Calculated properties

With HSE06 hybrid DFT, we obtain for BaPt4Au [P-6m2] a calculated band gap of 0.00 eV.
Calculations on SrRh2B2N [I4/mmm] (at 2.5 GPa) with r2SCAN meta-GGA yield a lattice constant a of 3.834 Å, a lattice constant c of 10.11 Å, a density of 7.355 g/cm³, a mean distance to the nearest neighbour of 1.903 Å, a shortest distance from Rh to its first shell of neighbours of 2.209 Å and a longest distance from Rh to its first shell of neighbours of 2.209 Å.
Calculations on YHBrI [P63mc] (at 2 GPa) with rVV10 yield a volume of 23.2 Å³/atom.
Calculations on MnPd2PtO6 [Cmmm] (-0.75% biaxial strain in the (001) plane) with GGA-PBEsol yield a lowest optical phonon at the zone centre (negative if imaginary) of 111.8 cm⁻¹.
With HSE06 hybrid DFT, we obtain for hcp Ti a lowest optical phonon at the zone centre (negative if imaginary) of 59.93 cm⁻¹.
With HSE06 hybrid DFT, we obtain for AgSnGaF6 [P3] an electron effective mass of 0.83 m_e.
Calculations on CsInBr3 [Imm2] (-1.5% biaxial strain in the (001) plane) with r2SCAN meta-GGA yield a static dielectric constant of 5.0.
With WC, we obtain for Ti2Nb2Ru [R-3m] (remark: doubtful: it includes the strain energy of another functional's geometry) an energy of mixing from Ti4Ru and Nb4Ru in the R-3m structure of 46.71 meV/atom.
Calculations on inverse Heusler Mn2FeAl with r2SCAN meta-GGA yield a density of states within about 0.2 eV of the Fermi level of 1.128 states/eV per atom, a mean Fermi velocity of 2.521 10⁵ m/s, a spin polarisation near the Fermi level of -63.74 % and a largest spin moment on one atom of 3.509 μB.
Calculations on chalcopyrite MgGeAs2 (at 4.5 GPa) with HSE06 hybrid DFT yield a volume of 23.1 Å³/atom.
Calculations on GeSi3C3Sn [Amm2] with PET-OMat-S (machine-learned potential) yield an elastic Debye temperature of 599.3 K.
With PBEsol on HSE06 bands + SOC, we obtain for wurtzite ZnO [P63mc] (+0.8% biaxial strain in the (11-20) plane) an electron mobility at 300 K (mean over directions) of 362.1 cm²/(V s), an electron mobility at 300 K (in the strained plane, on average) of 356.0 cm²/(V s) and an electron mobility at 300 K (normal to the strained plane) of 374.5 cm²/(V s). In experiments on unstrained ZnO (zincite, P63mc), the electron mobility is 200 cm²/(V s) (lattice mobility).